First-principles data

We ran r²SCAN-D4/SMD//B3LYP-D4 on the aqueous cleavage of the Ge-Ge bond of GeH(GeH3)F-GeH3 (a cluster model of germanium) by HF (3 further explicit waters, etchant at 1 mol/L, associative path) (remark: this method missed its lab check) and found that its reactant-complex free energy at 25 °C, referenced to the free reactants is 22.5 kJ mol⁻¹, its free energy of intermediate 1 (adduct) at 25 °C with respect to the separated reactants is 36.6 kJ mol⁻¹, its free energy of intermediate 2, with the bond cleaved and a new group on the centre, relative to the isolated reactants at 25 °C is 139.2 kJ mol⁻¹ and its Gibbs free energy of the product complex relative to the separated reactants at 25 °C is 17.3 kJ mol⁻¹.

When Si-O bond breaking by H2O, with assistance from H$_3$PO$_4$, in the water-solvated SiF$_3$-OSi(OH)$_3$ cluster model of SiO$_2$ (microsolvated by 3 extra waters, 1 mol/L etchant, associative route) is calculated with PBE0-D3(BJ)/SMD//B3LYP-D4 (remark: this method missed its lab check), the reactant-complex free energy at 25 °C, referenced to the free reactants is 7.8 kJ mol⁻¹, the free energy of intermediate 1 (adduct) at 25 °C with respect to the separated reactants is 8.7 kJ mol⁻¹, the ΔG$_{TS2}$ relative to the free reactants (Si-O bond forming, T = 25 °C) is 36.4 kJ mol⁻¹, the G$_{rel}$ of intermediate 2 (adduct, 25 °C, reference: reactants at infinite separation) is 23.9 kJ mol⁻¹, the relative Gibbs energy of intermediate 3 (adduct, 25 °C, separated reactants = 0) is 35.5 kJ mol⁻¹ and the Gibbs free energy of the fourth transition state (Si-O bond cleavage) relative to the separated reactants at 25 °C is 43.5 kJ mol⁻¹.

When aqueous Ge-O scission with H$_3$PO$_4$ as the etching species (Ge(OH)$_3$-OSi(OH)$_3$ cluster for SiGe oxide) (microsolvated by 3 extra waters, 1 mol/L etchant, associative route) is calculated with r²SCAN-D4/SMD//B3LYP-D4 (remark: this method missed its lab check), the reactant-complex free energy at 25 °C, referenced to the free reactants is -10.5 kJ mol⁻¹, the Gibbs free energy of the first transition state (Ge-O bond formation) relative to the separated reactants at 25 °C is 19.6 kJ mol⁻¹, the free energy of intermediate 1 (adduct) at 25 °C with respect to the separated reactants is 5.2 kJ mol⁻¹, the Gibbs free energy of the second transition state (H transfer) relative to the separated reactants at 25 °C is 21.5 kJ mol⁻¹, the G$_{rel}$ of intermediate 2 (adduct, 25 °C, reference: reactants at infinite separation) is 24.4 kJ mol⁻¹ and the Gibbs energy ΔG of the Ge–O bond-breaking transition state TS3 at 25 °C referenced to infinitely separated reactants is 29.4 kJ mol⁻¹.

We ran r²SCAN-D4/SMD//B3LYP-D4 on the aqueous cleavage of the Si-N bond of SiH-NH at a corner of the cage Si4(NH)6, whose other corners bear H (a cluster model of silicon nitride) by F⁻ (3 further explicit waters, etchant at 1 mol/L, associative path) (remark: this method missed its lab check) and found that its reactant-complex free energy at 25 °C, referenced to the free reactants is 23.6 kJ mol⁻¹, its Gibbs free energy of the first transition state (Si-F bond formation) relative to the separated reactants at 25 °C is 48.4 kJ mol⁻¹, its free energy of intermediate 1 (adduct) at 25 °C with respect to the separated reactants is 25.4 kJ mol⁻¹, its Gibbs free energy of the second transition state (H transfer) relative to the separated reactants at 25 °C is 32.6 kJ mol⁻¹, its G$_{rel}$ of intermediate 2 (adduct, 25 °C, reference: reactants at infinite separation) is 25.9 kJ mol⁻¹ and its Gibbs free energy of the product complex relative to the separated reactants at 25 °C is -60.4 kJ mol⁻¹.

When acidic Si–O hydrolysis (cluster: Si(OH)$_3$-OSi(OH)$_3$, model for: SiO$_2$, etchant: aq. H$_3$O⁺) (no further explicit waters, etchant at 1 mol/L, associative path) is calculated with PBE0-D3(BJ)/SMD//B3LYP-D4 (remark: this method missed its lab check; with so few waters the separated reactants lie too high, so the etchant seems too reactive), the reactant-complex free energy at 25 °C, referenced to the free reactants is -25.8 kJ mol⁻¹, the Gibbs free energy of the first transition state (Si-O bond formation) relative to the separated reactants at 25 °C is 72.3 kJ mol⁻¹, the Gibbs free energy of the intermediate (adduct) relative to the separated reactants at 25 °C is 50.5 kJ mol⁻¹, the Gibbs free energy of TS2 (Si–O bond cleavage) relative to the separated reactants at 25 °C is 59.6 kJ mol⁻¹ and the Gibbs free energy of the product complex relative to the separated reactants at 25 °C is 19.3 kJ mol⁻¹.

We ran r²SCAN-D4/SMD//B3LYP-D4 on the aqueous cleavage of the Si-O bond of Si(CH3)3-OSi(CH3)2(OSi(CH3)3) by acid hydrolysis with H3O⁺ (3 further explicit waters, etchant at 1 mol/L, direct path with no adduct) (remark: this method missed its lab check; probably too high, as the hydronium must stay beside the bond) and found that its reactant-complex free energy at 25 °C, referenced to the free reactants is 20.5 kJ mol⁻¹, its Gibbs energy of the transition state relative to the separated reactants (Si-O forms and Si-O breaks, 25 °C) is 94.7 kJ/mol and its Gibbs free energy of the product complex relative to the separated reactants at 25 °C is 32.4 kJ mol⁻¹.

When the aqueous cleavage of the Si-O bond of SiF3-OAs(OH)2 (a cluster model of arsenic-doped oxide) by water (extra explicit H2O: 3, medium: pure water, mechanism: associative) is calculated with r²SCAN-D4/SMD//B3LYP-D4 (remark: this method missed its lab check), the reactant-complex free energy at 25 °C, referenced to the free reactants is 12.2 kJ mol⁻¹, the Gibbs free energy of the first transition state (Si-O bond formation) relative to the separated reactants at 25 °C is 21.4 kJ mol⁻¹, the free energy of intermediate 1 (adduct) at 25 °C with respect to the separated reactants is 7.6 kJ mol⁻¹, the G$_{rel}$ of intermediate 2 (adduct, 25 °C, reference: reactants at infinite separation) is -4.4 kJ mol⁻¹, the relative Gibbs energy of intermediate 3 (adduct, 25 °C, separated reactants = 0) is 14.6 kJ mol⁻¹ and the Gibbs free energy of the fourth transition state (Si-O bond cleavage) relative to the separated reactants at 25 °C is 17.7 kJ mol⁻¹.

When Si-N bond breaking by acid hydrolysis (H$_3$O⁺ in water, Si3N4 cluster model Si(NH$_2$)$_2$(OH)-NH$_2$) (microsolvated by 3 extra waters, 1 mol/L etchant, associative route) is calculated with ωB97M-V/C-PCM//B3LYP-D4 (remark: this method missed its lab check), the reactant-complex free energy at 25 °C, referenced to the free reactants is -31.5 kJ mol⁻¹, the Gibbs free energy of the first transition state (Si-O bond formation) relative to the separated reactants at 25 °C is -9.5 kJ mol⁻¹, the Gibbs energy ΔG at 25 °C of transition state 2 (3 hydrogen transfers) referenced to infinitely separated reactants is -6.0 kJ mol⁻¹, the G$_{rel}$ of intermediate 2 (adduct, 25 °C, reference: reactants at infinite separation) is -87.8 kJ mol⁻¹, the Gibbs energy ΔG of the Si–N bond-breaking transition state TS3 at 25 °C referenced to infinitely separated reactants is -59.1 kJ mol⁻¹ and the Gibbs free energy of the product complex relative to the separated reactants at 25 °C is -133.6 kJ mol⁻¹.

We ran r²SCAN-D4/SMD//B3LYP-D4 on Ga-P bond breaking by OH⁻(aq) in GaP modeled as a Ga(OH)$_2$(H$_2$O)-PH$_2$ cluster (1 M etchant, +4 explicit H2O, hydrolytic cleavage) (remark: this method missed its lab check; includes the metal's uptake of water; the metal may hold too few waters) and found that its reactant-complex free energy at 25 °C, referenced to the free reactants is -60.6 kJ mol⁻¹, its Gibbs energy of the intermediate relative to the separated reactants (with the bond broken and no new group other than water on the metal, 25 °C) is 11.7 kJ/mol and its Gibbs free energy of the product complex relative to the separated reactants at 25 °C is -60.5 kJ mol⁻¹.

When Si-O bond breaking by NH$_2$O⁻(aq) in SiO$_2$ modeled as a SiF$_3$-OSi(OH)$_3$ cluster (microsolvated by 3 extra waters, 1 mol/L etchant, associative route) is calculated with ωB97M-V/C-PCM//B3LYP-D4 (remark: this method missed its lab check), the reactant-complex free energy at 25 °C, referenced to the free reactants is -49.1 kJ mol⁻¹, the Gibbs free energy difference ΔG at 25 °C of transition state 1 (Si-O formation accompanied by H transfer) with respect to the sum of the isolated reactants is -36.4 kJ mol⁻¹, the free energy of intermediate 1 (adduct) at 25 °C with respect to the separated reactants is -91.0 kJ mol⁻¹, the G$_{rel}$ of intermediate 2 (adduct, 25 °C, reference: reactants at infinite separation) is -73.2 kJ mol⁻¹, the relative Gibbs energy of intermediate 3 (adduct, 25 °C, separated reactants = 0) is -101.6 kJ mol⁻¹ and the Gibbs free energy of TS4 (Si–O cleavage and H transfer) relative to the separated reactants at 25 °C is -50.2 kJ mol⁻¹.

We ran ωB97M-V/SMD//B3LYP-D4 on Nb–O bond cleavage in NbO(OH)2-ONbO(OH)2 (a cluster model of Nb2O5) by HF2⁻ in aqueous solution (explicit solvation by 3 further H2O, 1 mol dm⁻³ etchant, mechanism in which the metal first coordinates the new ligand) (remark: this method missed its lab check; includes the metal's uptake of water; the metal may hold too few waters; forms with a further bridge, which can be much lower, were left out) and found that its reactant-complex free energy at 25 °C, referenced to the free reactants is -9.2 kJ mol⁻¹, its relative Gibbs energy of intermediate 1 (bond intact, new group other than H2O on the metal center, 25 °C, separated reactants = 0) is -68.0 kJ mol⁻¹, its ΔG$_{TS2}$ relative to the free reactants (Nb-F bond forming, T = 25 °C) is -27.2 kJ mol⁻¹, its G$_{rel}$ of intermediate 2 after coordination of a new non-water ligand to the metal and before bond cleavage (25 °C, reference: separated reactants) is -92.2 kJ mol⁻¹, its ΔG(TS3, H transfer) vs. separated reactants at 25 °C is -46.0 kJ mol⁻¹ and its Gibbs free energy of the third intermediate (bond intact, new non-water ligand on the metal) relative to the separated reactants at 25 °C is -68.5 kJ mol⁻¹.

When the cleavage of the Si–O bond by aqueous F⁻ in the Si(OH)$_3$-OSi(OH)$_3$ cluster model of SiO$_2$ (microsolvated by 2 extra waters, 1 mol/L etchant, associative route) is calculated with ωB97M-V/C-PCM//B3LYP-D4 (remark: this method missed its lab check), the reactant-complex free energy at 25 °C, referenced to the free reactants is -26.8 kJ mol⁻¹, the Gibbs free energy of the first transition state (Si-F bond formation) relative to the separated reactants at 25 °C is 13.5 kJ mol⁻¹, the Gibbs free energy of the intermediate (adduct) relative to the separated reactants at 25 °C is -15.8 kJ mol⁻¹, the Gibbs free energy of TS2 (Si–O bond cleavage) relative to the separated reactants at 25 °C is 29.3 kJ mol⁻¹ and the Gibbs free energy of the product complex relative to the separated reactants at 25 °C is 6.7 kJ mol⁻¹.

We ran ωB97M-V/C-PCM//B3LYP-D4 on F⁻-assisted hydrolysis of the Si–N bond in the silicon nitride cluster model Si(NH$_2$)$_3$-NH$_2$ in aqueous solution (microsolvated by 3 extra waters, 1 mol/L etchant, associative route) (remark: this method missed its lab check) and found that its reactant-complex free energy at 25 °C, referenced to the free reactants is 33.5 kJ mol⁻¹, its Gibbs free energy of the first transition state (Si-O bond formation) relative to the separated reactants at 25 °C is 102.6 kJ mol⁻¹, its Gibbs free energy of the intermediate (adduct) relative to the separated reactants at 25 °C is 22.8 kJ mol⁻¹, its Gibbs free energy of TS2 (Si–N bond cleavage) relative to the separated reactants at 25 °C is 28.6 kJ mol⁻¹ and its Gibbs free energy of the product complex relative to the separated reactants at 25 °C is -16.5 kJ mol⁻¹.

When the aqueous cleavage of the Si-H bond of Si(SiH3)(PH2)(OH)-H (a cluster model of silicon with phosphorus) by water (extra explicit H2O: 3, medium: pure water, mechanism: associative) is calculated with LC-ωPBE-D3(BJ)/SMD//B3LYP-D4 (remark: this method missed its lab check), the reactant-complex free energy at 25 °C, referenced to the free reactants is 11.4 kJ mol⁻¹, the Gibbs free energy of the intermediate (adduct) relative to the separated reactants at 25 °C is 84.7 kJ mol⁻¹, the ΔG‡ of TS2 (Si–H scission with H transfer, 25 °C) measured from the separated reactants is 99.2 kJ mol⁻¹ and the Gibbs free energy of the product complex relative to the separated reactants at 25 °C is -61.4 kJ mol⁻¹.

When the aqueous oxidation of the Si-Si bond of Si(SiH3)2F-SiH3 (a cluster model of silicon) by H2O2 (3 further explicit waters, etchant at 1 mol/L, multistep oxidation) is calculated with LC-ωPBE-D3(BJ)/SMD//B3LYP-D4 (remark: this method missed its lab check), the reactant-complex free energy at 25 °C, referenced to the free reactants is 29.0 kJ mol⁻¹, the Gibbs free energy of the intermediate (adduct) relative to the separated reactants at 25 °C is 48.7 kJ mol⁻¹, the Gibbs free energy of TS2 (Si–O formation, Si–Si and O–O cleavage, H transfer) relative to the separated reactants at 25 °C is 87.3 kJ mol⁻¹ and the Gibbs free energy of the product complex relative to the separated reactants at 25 °C is -486.3 kJ mol⁻¹.

When the aqueous cleavage of the Si-N bond of Si(NH2)2(OH)-NHSiH3 (a cluster model of silicon nitride) by H2O2 (keeping its O-O bond) (3 further explicit waters, etchant at 1 mol/L, associative path) is calculated with PBE0-D3(BJ)/SMD//B3LYP-D4 (remark: this method missed its lab check), the reactant-complex free energy at 25 °C, referenced to the free reactants is 2.7 kJ mol⁻¹, the Gibbs free energy of the first transition state (Si-O bond formation) relative to the separated reactants at 25 °C is 59.3 kJ mol⁻¹, the free energy of intermediate 1 (adduct) at 25 °C with respect to the separated reactants is -5.6 kJ mol⁻¹, the G$_{rel}$ of intermediate 2 (adduct, 25 °C, reference: reactants at infinite separation) is 20.3 kJ mol⁻¹, the ΔG(TS3, H transfer) vs. separated reactants at 25 °C is 33.8 kJ mol⁻¹ and the relative Gibbs energy of intermediate 3 (adduct, 25 °C, separated reactants = 0) is 21.3 kJ mol⁻¹.